Calculations on ZnS in P3m1 (-2% biaxial strain parallel to (10-10)) with PET-OMAD-S (machine-learned potential) yield a ΔE vs. the undeformed cell of 6.583 meV atom⁻¹ and a direction-averaged in-plane stress σip (positive for tension) of -2.771 GPa.
Calculations on TaP in I41md (+1% uniaxial strain along [001]) with PET-OMAD-S+D3(BJ) (machine-learned potential) yield a ΔE vs. the undeformed cell of 0.938 meV atom⁻¹ and a tension-positive uniaxial stress of 2.007 GPa.
Calculations on Pb7S5Se2 in C2/m (+3% biaxial strain parallel to (001)) with PBEsol yield a ΔE vs. the undeformed cell of 13.43 meV atom⁻¹ and a direction-averaged in-plane stress σip (positive for tension) of 2.624 GPa.
Calculations on Co2Pt2Cu3 in C2/m (+1.5% biaxial strain in (001), no Poisson relaxation) with PBEsol (remark: doubtful) yield a ΔE vs. the undeformed cell of 8.006 meV atom⁻¹.
Calculations on FeRuZn6 in Cmcm (under +1.5% shear between [010] and [001]) with SevenNet-0 (machine-learned potential) yield a ΔE vs. the undeformed cell of 0.265 meV atom⁻¹ and a σ_shear of 0.414 GPa.
Calculations on Ca2B2SiO7 in P-42_1m (under uniaxial strain of -1% in the [100] direction) with r2SCAN yield a ΔE vs. the undeformed cell of 0.957 meV atom⁻¹ and a tension-positive uniaxial stress of -2.704 GPa.
With r2SCAN, we obtain for SrTiV2O8 in P-3m1 (+1.2% biaxial strain in the (11-20) plane) a ΔE vs. the undeformed cell of 1.412 meV atom⁻¹ and a direction-averaged in-plane stress σip (positive for tension) of 1.548 GPa.
With HSE06, we obtain for NbPdSi in Pnma (-1.2% biaxial strain parallel to (010)) a ΔE vs. the undeformed cell of 3.017 meV atom⁻¹ and a direction-averaged in-plane stress σip (positive for tension) of -2.958 GPa.
With r2SCAN+D3(BJ), we obtain for Kr in Fm-3m (+2% biaxial strain parallel to (111)) a ΔE vs. the undeformed cell of 0.768 meV atom⁻¹ and a direction-averaged in-plane stress σip (positive for tension) of 0.123 GPa.
With r2SCAN, we obtain for Rb2AgTlF6 in C2/m (under uniaxial strain of -1% in the [100] direction) a ΔE vs. the undeformed cell of 0.209 meV atom⁻¹ and a tension-positive uniaxial stress of -0.288 GPa.
With PBEsol, we obtain for BaFe4O7 in P6_3/m (under uniaxial strain of +1.5% in the [1-100] direction) (remark: not the ground state; doubtful) a ΔE vs. the undeformed cell of 1.009 meV atom⁻¹ and a tension-positive uniaxial stress of 1.772 GPa.
With PET-OMat-S (machine-learned potential), we obtain for cubic K2SnCl6 (+2% biaxial strain parallel to (001)) a ΔE vs. the undeformed cell of 1.168 meV atom⁻¹ and a direction-averaged in-plane stress σip (positive for tension) of 0.302 GPa.
With GAM, we obtain for Cu2HgSnS4 in I-42m (under uniaxial strain of -3% in the [100] direction) a ΔE vs. the undeformed cell of 2.630 meV atom⁻¹ and a tension-positive uniaxial stress of -1.163 GPa.
Calculations on rhombohedral Sb in R-3m (under +1.5% shear between [11-20] and [0001]) with BEEF-vdW yield a ΔE vs. the undeformed cell of 0.490 meV atom⁻¹ and a σ_shear of 0.310 GPa.
Calculations on Sr2Pd4As3Pb in P-4m2 (-2.25% biaxial strain in (110), no Poisson relaxation) with MS-B86bl (remark: doubtful) yield a ΔE vs. the undeformed cell of 14.29 meV atom⁻¹.
With SevenNet-0 (machine-learned potential), we obtain for MgPb3Sn2S6 in P3m1 (-0.5% biaxial strain in the (0001) plane) a ΔE vs. the undeformed cell of 0.241 meV atom⁻¹ and a direction-averaged in-plane stress σip (positive for tension) of -0.303 GPa.
With r2SCAN+D3(BJ), we obtain for Hf3Ti2S5Se5 in Cm (-3% biaxial strain parallel to (010)) a ΔE vs. the undeformed cell of 12.62 meV atom⁻¹ and a direction-averaged in-plane stress σip (positive for tension) of -3.133 GPa.
Calculations on Li2Au2SeS in C2/m (-0.5% biaxial strain in the (010) plane) with PET-MAD-S 1.6 (machine-learned potential) yield a ΔE vs. the undeformed cell of 0.143 meV atom⁻¹ and a direction-averaged in-plane stress σip (positive for tension) of -0.187 GPa.
Calculations on theta-Al2O3 (under uniaxial strain of +2.4% in the [100] direction) with MACE-MPA-0 (machine-learned potential) yield a ΔE vs. the undeformed cell of 3.276 meV atom⁻¹ and a tension-positive uniaxial stress of 4.559 GPa.
With PET-OMat-S (machine-learned potential), we obtain for NiO in R-3m (under uniaxial strain of +0.75% in the [1-100] direction) a ΔE vs. the undeformed cell of 0.326 meV atom⁻¹ and a tension-positive uniaxial stress of 1.561 GPa.
With r2SCAN+D3(BJ), we obtain for C5H4N2O2 in P21/m (-3% uniaxial strain along [010]) a ΔE vs. the undeformed cell of 0.717 meV atom⁻¹ and a tension-positive uniaxial stress of -0.846 GPa.
With MACE-MPA-0 (machine-learned potential), we obtain for Cs2NaCoC6N6 in Fm-3m (+3.6% biaxial strain in (001), no Poisson relaxation) a ΔE vs. the undeformed cell of 8.153 meV atom⁻¹ and a direction-averaged in-plane stress σip (positive for tension) of 1.602 GPa.
Calculations on gray As in R-3m (-2% uniaxial strain along [1-100]) with r2SCAN+D3(BJ) yield a ΔE vs. the undeformed cell of 1.737 meV atom⁻¹ and a tension-positive uniaxial stress of -1.712 GPa.
Calculations on BeCd3Te4 in I-42m (under +1.12% shear between [100] and [001]) with r2SCAN yield a ΔE vs. the undeformed cell of 0.305 meV atom⁻¹ and a σ_shear of 0.276 GPa.